Calculated properties

Ni4GaGe3 (Pmc21), (130) surface, no spin | r2SCAN | surface energy γ 1.1 J/m²
SrGa2O4 (strontium gallate) (Pnma) | HSE06 | theoretical lowest direct bandgap 4.68 eV